Relaxed structures from a DFT study of these cases:
- solid Cu(C10H12NO)2 (C10H12NO has SMILES CC(C)N=c1cccccc1[O-]); molecular crystal
- gaseous Cu(C10H12NO)2 (C10H12NO has SMILES CC(C)N=c1cccccc1[O-])

They can include metastable forms, forms that only their symmetry keeps from distorting, and reference structures, such as a clean host or a free molecule. Many lattices were held, and may come from another functional.

The crystal (Cu(C10H12NO)2, net moment 4 μB), relaxed in rev-vdW-DF2 with the lattice free:
{"group": "P4_12_12", "cell": {"a": 11.759, "c": 13.247}, "sites": [["C", "8b", 0.0064, 0.7167, 0.5859], ["C", "8b", 0.019, 0.8437, 0.43], ["C", "8b", 0.0481, 0.8061, 0.5274], ["C", "8b", 0.0625, 0.1995, 0.3583], ["C", "8b", 0.0751, 0.1986, 0.8661], ["C", "8b", 0.0818, 0.3585, 0.0653], ["C", "8b", 0.1416, 0.6506, 0.2287], ["C", "8b", 0.1447, 0.2696, 0.6399], ["C", "8b", 0.1483, 0.2901, 0.8935], ["C", "8b", 0.1671, 0.1749, 0.2934], ["Cu", "4a", 0.0422, 0.9578, 0.25], ["H", "8b", 0.0129, 0.7872, 0.8105], ["H", "8b", 0.0455, 0.1285, 0.4104], ["H", "8b", 0.0495, 0.7047, 0.6585], ["H", "8b", 0.0675, 0.2507, 0.5959], ["H", "8b", 0.076, 0.2771, 0.4034], ["H", "8b", 0.0765, 0.5999, 0.3721], ["H", "8b", 0.077, 0.7176, 0.2274], ["H", "8b", 0.1181, 0.8552, 0.56], ["H", "8b", 0.1296, 0.3471, 0.6848], ["H", "8b", 0.1865, 0.2532, 0.2503], ["H", "8b", 0.1879, 0.7136, 0.0881], ["H", "8b", 0.213, 0.7147, 0.8367], ["N", "8b", 0.0841, 0.1416, 0.7791], ["O", "8b", 0.0761, 0.9184, 0.109]]}

A free molecule (20 C, 1 Cu, 24 H, 2 N and 2 O atoms, net moment 1 μB), relaxed in rev-vdW-DF2:
49
pbc="F F F"
H 4.976 -2.912 3.772
H -3.879 2.586 -5.073
H 5.247 -0.631 3.224
H -3.956 0.247 -4.756
H 3.209 -4.328 3.119
H -2.569 4.137 -3.878
H 3.864 0.736 1.916
H -2.764 -1.063 -3.22
H 1.315 -3.864 1.936
H -1.18 3.824 -2.096
H -2.2 -1.497 2.045
H -2.854 -2.972 1.283
H -2.398 -1.575 0.269
H 0.439 -4.047 -0.276
H -0.78 -3.044 -1.109
H -1.293 -4.462 -0.146
H -1.15 2.494 1.929
H 0.056 3.805 2.035
H 0.596 2.112 1.868
H 1.14 3.576 -1.597
H 1.935 2.7 -0.261
H 1.46 4.412 -0.052
H -0.531 -3.33 1.944
H -0.948 3.771 -0.19
O 1.78 0.408 0.717
O -1.133 -0.6 -1.485
C 4.184 -2.453 3.175
C -3.264 2.179 -4.267
C 4.341 -1.113 2.844
C -3.3 0.804 -4.079
C 3.119 -3.284 2.8
C -2.498 3.099 -3.538
C 3.518 -0.29 2.075
C -2.602 0.017 -3.162
C 1.963 -3.001 2.091
C -1.661 2.911 -2.449
C 2.29 -0.544 1.438
C -1.691 0.366 -2.148
C 1.482 -1.781 1.53
C -1.324 1.734 -1.718
N 0.267 -1.639 0.996
N -0.609 1.74 -0.591
C -2.127 -2.153 1.164
C -0.576 -3.627 -0.199
C -0.171 2.837 1.562
C 1.169 3.451 -0.504
C -0.715 -2.726 1.035
C -0.192 2.996 0.04
Cu 0.013 -0.004 -0.015
